{"formula": "Ga2AsSb", "sg": "Pmn21", "case": "(100) surface, 10.4 Å film", "xc": "HISS", "calculated band gap [eV]": 1.42, "lab value": "bulk GaAs0.5Sb0.5 (alloy, F-43m): band gap = 0.81 eV"}
{"formula": "intermetallic MgZrAu6", "sg": "C2/m, no. 12", "case": "Hf(Zr), 1 of 4 replaced", "xc": "GGA-PBEsol", "energy of substitution [eV]": 0.09}
{"formula": "Hf4SeS3Te4", "sg": "Cm, no. 8", "xc": "r²SCAN+D3(BJ)", "E_form [eV/atom]": -1.38}
{"formula": "Hf3Nb2C3N2(001) surface", "sg": "I4/mmm, no. 139", "case": "film 11.3 angstroms in thickness", "xc": "r²SCAN", "DOS within ~0.2 eV of E_F [states/eV per atom]": 0.322}
{"formula": "BaLa2Co", "sg": "R-3m", "xc": "PET-OMat-S (machine-learned potential)", "remark": "without LO-TO splitting", "highest-frequency Γ mode without LO–TO splitting [1/cm]": 147}
{"formula": "RhAg2Zn3", "sg": "P4/mmm", "xc": "BEEF-vdW", "average volume per atom [Å³ per atom]": 15.9}
{"formula": "intermetallic Ta3Mo(100) surface", "sg": "I4/mmm, no. 139", "case": "film 4.6 angstroms in thickness", "xc": "r²SCAN+SOC", "calculated band gap [eV]": 0.00}
{"formula": "Ag2AuVS4", "sg": "I-42m", "xc": "OFR2", "remark": "doubtful: it includes the strain energy of another functional's geometry", "E_form [eV/atom]": -0.37}
{"formula": "Ga7AlAs2Sb6", "sg": "Pm", "case": "neutral Sb vacancy (site 2 of 6), 32-atom cell, from the pure elements", "xc": "HSE", "remark": "doubtful: it includes the strain energy of another functional's geometry", "E_f [eV]": 2.99}
{"formula": "PtAl2", "case": "(311) film, about 7 Å thick, with Ni for the outermost Al", "xc": "WC", "DOS within ~0.2 eV of E_F [states/eV per atom]": 0.427}
{"formula": "Rb2ZnPo2", "sg": "Ibam, no. 72", "xc": "SOGGA", "calculated largest energy gap near the Fermi level [eV]": 1.164, "calculated energy gap between occupied and unoccupied states [eV]": 1.164}
{"formula": "niobium ditelluride", "sg": "P6_3/mmc, no. 194", "case": "two-dimensional crystal, 3L", "xc": "rev-vdW-DF2", "DOS within ~0.2 eV of E_F [states/eV per atom]": 0.703}
{"formula": "nickel copper telluride NiCuTe", "sg": "P4/nmm, no. 129", "case": "(001) slab, film 11.5 angstroms in thickness", "xc": "HSE", "remark": "doubtful: it includes the strain energy of another functional's geometry", "surface energy per unit area [J/m²]": 0.44}
{"formula": "Pb4Sn2S3Te3", "sg": "P3m1, no. 156", "case": "Li(Sn) (next to 3 S and 3 Te), 1 of 6 replaced", "xc": "r²SCAN", "remark": "doubtful: the moment doesn't fit the electron count, so bands are partly filled on this k-mesh", "net spin magnetic moment per cell [μB]": 0.555, "highest spin magnetic moment among all atomic sites [μB]": 0.060}
{"formula": "intermetallic Sr4In2Ga(10-11) surface", "sg": "R-3m, no. 166", "case": "film 9.5 angstroms in thickness", "xc": "HSE", "calculated band gap [eV]": 0.00}
{"formula": "Fe7Al4Ge6", "sg": "Im-3m", "case": "Co substituting for Fe (6-fold site), 1 in 14", "xc": "r²SCAN", "remark": "doubtful", "a [Å]": 7.681, "⟨d⟩ from the doped site to its 6 NNs [Å]": 2.324, "ΔV_atom/V_atom [%]": -0.532}
{"formula": "Ta2PdSe6", "sg": "C2/m", "xc": "HSE12s", "DOS within ~0.4 eV of E_F [states/eV per atom]": 0.115}
{"formula": "strontium gallium niobium oxide Sr2GaNbO6", "sg": "I4/m, no. 87", "xc": "GGA-PBEsol", "remark": "without LO-TO splitting", "highest-frequency Γ mode without LO–TO splitting [1/cm]": 817}
{"formula": "intermetallic MoSn2", "sg": "I4/mcm, no. 140", "case": "H(i)⁰, 24-atom supercell, Mo-rich conditions", "xc": "LAK", "remark": "doubtful: it includes the strain energy of another functional's geometry", "E_f [eV]": 0.60}
{"formula": "intermetallic Fe7Co", "sg": "I4/mmm, no. 139", "xc": "GGA-PBEsol", "a [Å]": 3.951, "lattice parameter c [Å]": 11.21}
{"formula": "scandium indium sulfide ScInS2", "sg": "P6_3/mmc, no. 194", "case": "(11-20) slab, film 9.2 angstroms in thickness", "xc": "HSE", "E_vac − E_CBM [eV]": 2.68}
{"formula": "B2 ScAu", "case": "Cd(Sc), 1 of 16 replaced", "xc": "GGA-PBEsol", "DOS within ~0.4 eV of E_F [states/eV per atom]": 0.759}
{"formula": "V2Cl3Br3", "sg": "P-62m", "case": "Ti substituting for V, 25% Ti", "xc": "DFT-LDA", "DOS within ~0.4 eV of E_F [states/eV per atom]": 0.652, "spin polarization near E_F [%]": 66.19, "net spin magnetic moment per cell [μB]": 5.936, "highest spin magnetic moment among all atomic sites [μB]": 1.891}
{"formula": "intermetallic BaIr2Ga3", "sg": "Cmcm, no. 63", "case": "In(Ga) (6-fold site), 1 of 12 replaced", "xc": "MS-B86bl", "remark": "doubtful: it includes the strain energy of another functional's geometry", "energy of substitution [eV]": 0.79}